WC predicts that cubic V3Mo(110) (Fm-3m, cubic) (t_film = 6.4 Å) has a density of states within about 0.2 eV of the Fermi level of 1.424 states/eV per atom.